compound & system & theory & a$_{iso}$(¹¹B) [MHz] & b(¹¹B) (A∥ = a + 2b) [MHz] & net spin within the atom's Voronoi cell [electrons] \\
\hline
c-boron nitride & Be$_\text{B}$-V$_\text{N}$, charge +1, spin 1/2, about C3v symmetry, nucleus: B with 4 N at 1.55 to 1.57 Å, 2.57 Å from the atom with the most spin, mean of 3 alike, the higher in isotropic coupling's size of 2 such & DD-PBE0 on HSE06 geometries & 3.29 & 0.73 & 0.004 \\